Simulation summary

At the r2SCAN-D4//ωB97X-D3(BJ) level, gaseous PdF(acac)⁺ (doublet, cation of: (acetylacetonato)fluoropalladium) shows a quartet–doublet electronic energy gap (EQ − ED) of 0.57 eV.

According to PBE0-D3(BJ)//ωB97X-D3(BJ), gaseous Ni(OH)(hfac)⁻ (doublet, anion of: (hexafluoroacetylacetonato)(hydroxo)nickel) has a quartet–doublet electronic energy gap (EQ − ED) of 0.06 eV.

According to B2GP-PLYP-D3(BJ)//ωB97X-D3(BJ), gaseous CoCp(CO)(thf)⁺ (doublet, cation of: carbonyl(cyclopentadienyl)(tetrahydrofuran)cobalt) (remark: spin-contaminated) has a quartet–doublet electronic energy gap (EQ − ED) of 0.45 eV.